First-principles data

## YTc₂Ge₂ [I4/mmm]
DFT (r2SCAN) results
total magnetic moment per atom: 0.51 μ_B/atom

## AlSi₄C₄N [Cmc2₁]
DFT (r2SCAN) results
crystal density: 3.23 g/cm3
decomposition energy ΔE_d (compound minus competing phases): 27 meV/atom
cohesive energy per atom: 6.29 eV per atom

## RbTiO(NO₃)₃ [P2₁]
r2SCAN+rVV10 results
crystal density: 2.67 g/cm3
decomposition energy ΔE_d (compound minus competing phases): 7 meV/atom
cohesive energy per atom: 4.40 eV per atom

## BaSrHgSn [P4/nmm], temperature: 300, bands: hse06, carriers: holes, doping: 19
perturbation theory (r2SCAN) results
high-frequency dielectric constant used as input to AMSET: 41.3

## SnP [I4/mmm]
DFT (r2SCAN) results
theoretical band gap E_g: 0.00 eV

## ScZrB₂N [R3m]
DFT (r2SCAN) results
cell volume per atom: 10.8 Å^3/atom

## Rb₃NiO₂(O₂) [C2/m]
r2SCAN+U results
shear modulus: 13 GPa
Young's modulus of elasticity: 35 GPa

## SrAg₂SiSe₄ [Ama2]
r2SCAN with the gap of HSE06, with independent particles results
extinction coefficient k of the film at 248 nm: 1.57
refractive index n of the film at 248 nm: 2.81

## BaMo₂O₆ [Fm3̄m]
r2SCAN+rVV10 results
E_form: -2.49 eV per atom

## MgWSiO₆ [P312], temperature: 300, grain: 20
DFT (r2SCAN) results
largest eigenvalue of κ_lat (r2SCAN, phonon BTE, T = 300 K): 22.09 W m⁻¹ K⁻¹
average lattice thermal conductivity κ_L at 300 K without isotope scattering (Boltzmann transport equation, r2SCAN): 18.43 W m⁻¹ K⁻¹
τ_4ph⁻¹/τ_tot⁻¹ for heat-carrying modes (r2SCAN-BTE, T = 300 K): 1.9 %
thermal-conductivity-weighted median phonon mean free path at 300 K from r2SCAN BTE calculations: 68.8 nm
κ_ph,a (300 K, r2SCAN BTE): 16.27 W m⁻¹ K⁻¹
κ_ph(300 K) parallel to b from the Peierls–Boltzmann equation at the r²SCAN level: 16.27 W m⁻¹ K⁻¹

## GaAl₄N₅ [R3m], temperature: 300, grain: 20
DFT-PBEsol results
c-axis lattice thermal conductivity at 300 K (BTE, PBEsol): 65.25 W m⁻¹ K⁻¹

## LiBiS₂ [R3̄m]
G0W0 with the Wannier-Mott model (from r2SCAN) results
remark: with the binding by the Wannier-Mott model
theoretical optical bandgap at the G0W0/BSE level: 2.14 eV